1. cobalt zinc boride (Co₇ZnB₄) [Amm2], (010) surface plane: DFT (r2SCAN) surface energy 2.4 J/m2
2. Bi4 Nb2 O11 Sr1 Te1 (100) surface [Pmc2₁]: DFT (r2SCAN) (remark: may be polar) surface energy 1.1 J/m2
3. sodium cobalt platinum oxide (NaCoPtO₄) [P4₁22], (001) surface plane, spin polarization neglected: DFT (r2SCAN) surface energy 1.4 J/m2
4. Ag3AuSe2 [I4132], (411) surface: DFT (r2SCAN) (remark: perhaps lowered by a distortion) surface energy 0.5 J/m2
5. CsCd2InTe4 [P3121], (0001) surface: DFT (r2SCAN) surface energy 0.2 J/m2
6. Ga5 P3 Se3 (010) surface [Pmm2]: r2SCAN+rVV10 surface energy 0.8 J/m2
7. hafnium gallium antimonide (HfGaSb) [P4/nmm], (001) surface plane: r2SCAN+rVV10 surface energy 0.8 J/m2
8. scandium tungsten oxide (Sc₂WO₆) [P4₂/mnm], (201) surface plane: DFT (r2SCAN) surface energy 1.2 J/m2